a-Y2O3/a-SiO2 interface with a nearby oxygen vacancy, d = 3.7 Å from interface 1 into a-Y2O3, local coordination 3 × Y / TASK (remark: one site in one model; shallow levels aren't counted; a lower structure may be missing) / stable charge with the Fermi level at the VBM of amorphous Y2O3: 2 e / stable charge with the Fermi level at the CBM of amorphous Y2O3: 0.00 e